Crystal; Symmetry; Method; Spin moment at the Yb site [Bohr magnetons]; measured
YbP; Fm-3m; GGA-PBEsol; 0.00; ordered moment = 0.79 μB (for Yb)